DFT results

| Crystal | Symmetry | System | Theory | Remark | Result | measured |
|---|---|---|---|---|---|---|
| Mo$_{4}$SeTe$_{7}$ | No. 156 | biaxial ε$_{∥}$ = +1%, (0001) plane | rev-vdW-DF2 | doubtful | electron effective mass m* 0.78 m_0 | - |
| NiPtPdFe$_{3}$ | No. 156 | - | LDA | - | density of electronic states g(E) within roughly 0.2 eV on either side of the Fermi level 0.606 states/eV per atom; electron spin polarization in an energy window around E$_{F}$ -42.37 %; maximum site-projected spin moment 2.711 Bohr magnetons | - |
| 2H-tin(IV) sulfide | - | biaxial ε$_{∥}$ = +2.4%, (0001) plane | GW (G₀W₀@PBE) | - | theoretical E$_{g}$ 1.71 eV | unstrained SnS2 (P-3m1): band gap = 2.2 eV (298 K, direct) |
| Hf$_{3}$BaO$_{6}$ | No. 123 | - | MACE-MPA-0 (machine-learned potential) | without LO-TO splitting | highest-frequency Γ mode without LO–TO splitting 722 1/cm | - |